{"compound": "diamond cubic Si", "space_group": "Fd-3m", "system": "Ge on Si's site next to a vacancy of Si, charge +1, spin 1/2, about Cs symmetry, nucleus: Si with 3 Si at 2.34 to 2.37 Å and 1 Ge at 2.40 Å, 5.99 Å from the atom with the most spin", "method": "r2SCAN on HSE06 geometries", "remark": "sensitive to the k-mesh; the isotropic part lacks core polarization", "²⁹Si a_iso [MHz]": -17.4, "anisotropic ²⁹Si hyperfine constant b (A∥ = a + 2b) [MHz]": -4.08}